transition-state theory on HSE06-D3(BJ)//r2SCAN+rVV10 predicts that the reaction Ru(dmbd)(CO)3 → Ru(dmbd)(CO)2* + CO (Ru(dmbd)(CO)3 = tricarbonyl(2,3-dimethylbutadiene)ruthenium) at a full inhibitor layer of butylphosphonic acid (bound by BuPO3H2 + OH* → PC4H10O3* + H2O; 3.4 per nm²), less one molecule per cell, on amorphous SiO2 surface with an OH density of 4.1 nm⁻² (A = 1.45 nm², P = 10 Pa) (remark: not checked against measurements; a spectator ligand has slipped on or left its metal; from a constrained structure, not a true saddle; one patch of a glass that a learned potential made; the constraint may raise the top; the slab has a lower form; the true top may be higher; with estimated vibrations) has a base-10 logarithm of the per-site net rate in s⁻¹ at 150 °C, assuming no competing reactions of -26.5, a base-10 logarithm of the per-site net rate in s⁻¹ at 250 °C, assuming no competing reactions of -21.6 and a base-10 logarithm of the per-site net rate in s⁻¹ at 350 °C, assuming no competing reactions of -18.3. transition-state theory on r2SCAN+rVV10 gives the reaction C5H9O2* + H* → tBuCOOH at a full inhibitor layer of pivalic acid (bound by tBuCOOH + NH2* → C5H9O2* + NH3; 3.4 per nm²) on amorphous Si3N4 with 4.3 NH2 and 4.3 NH per nm² (1.16 nm² cell) (remark: this method missed its lab check on layers' densities and losses; a higher saddle may lie on the way; its edge-sharing tetrahedra may be unusually reactive; one patch of a glass that a learned potential made; the loss may only thin the layer; the slab has a lower form) a base-10 logarithm of the per-site net rate in s⁻¹ at 150 °C, assuming no competing reactions of -26.4, a base-10 logarithm of the per-site net rate in s⁻¹ at 250 °C, assuming no competing reactions of -17.7, a base-10 logarithm of the per-site net rate in s⁻¹ at 350 °C, assuming no competing reactions of -12.0 and a base-10 logarithm of the per-site net rate in s⁻¹ at 450 °C, assuming no competing reactions of -8.3. transition-state theory on HSE06-D3(BJ)//r2SCAN+rVV10 predicts that the reaction [C4H12NSi]* + MoCl5 → Cl* + [C4H12NSi]MoCl4* at a full inhibitor layer of (dimethylamino)trimethylsilane (bound by SiMe3(NMe2) → SiC4H12N* + CH3*; 0.9 per nm²) on unpassivated a-Al2O3 slab without adsorbates (A = 1.11 nm², P = 10 Pa) (remark: not checked against measurements; from a constrained structure, not a true saddle; in the adsorbed product the ligand only bridges to the surface; one patch of a glass that a learned potential made; the product can fall back, so it assumes a further step that takes 1 s; the true top may be higher; with estimated vibrations) has a base-10 logarithm of the per-site net rate in s⁻¹ at 250 °C, assuming no competing reactions of -13.0, a base-10 logarithm of the per-site net rate in s⁻¹ at 400 °C, assuming no competing reactions of -12.7 and a base-10 logarithm of the per-site net rate in s⁻¹ at 550 °C, assuming no competing reactions of -12.9. transition-state theory on HSE06-D3(BJ)//r2SCAN+rVV10 gives the reaction [CHO2]* + HfCl4 → Cl* + [CHO2]HfCl3* at a full inhibitor layer of HCOOH (bound by HCOOH + OH* → CHO2* + H2O; 6.7 per nm²), less one molecule per cell, on amorphous HfO2 surface with an OH density of 6.7 nm⁻² (A = 1.19 nm², P = 10 Pa) (remark: not checked against measurements; from a constrained structure, not a true saddle; in the adsorbed product the ligand only bridges to the surface; one patch of a glass that a learned potential made; other bonds change too; the product can fall back, so it assumes a further step that takes 1 s; with estimated vibrations) a base-10 logarithm of the per-site net rate in s⁻¹ at 150 °C, assuming no competing reactions of -1.0, a base-10 logarithm of the per-site net rate in s⁻¹ at 250 °C, assuming no competing reactions of -1.6 and a base-10 logarithm of the per-site net rate in s⁻¹ at 350 °C, assuming no competing reactions of -3.5.